{"formula": "cubic La₂O₃ (110)/cubic ScN (100) interface", "xc": "r2SCAN+rVV10", "work of separation (WoS) [J m⁻²]": 0.87, "d_min (film–substrate) [Å]": 2.12, "interface dipole potential [eV]": -1.51}
{"formula": "hexagonal AlB₂ (0001)/hexagonal Tb (0001) interface", "xc": "r2SCAN+rVV10", "work of separation (WoS) [J m⁻²]": 4.25, "d_min (film–substrate) [Å]": 2.42, "work function of AlB₂ minus that of Tb [eV]": 2.68}